DFT results

Compound, Space group, System, Method, Result
Sn4GeTe5, I4, -, HSE12, calculated minimum direct band gap 0.803 eV
chalcopyrite MgSiP2, -, "iridium-on-silicon substitution (Ir_Si), 1 in every 10 substituted", GGA-PBEsol, substitution energy E_sub 1.74 eV
Ga3InP2As2, Pmm2, "neutral hydrogen interstitial (H_i), 32-atom simulation cell, with respect to the elemental phases", r²SCAN, defect formation enthalpy ΔHf 1.88 eV
BeMgGe2P3Sb, P1, -, r²SCAN+rVV10, hole conductivity effective mass (directional harmonic mean) 0.267 m₀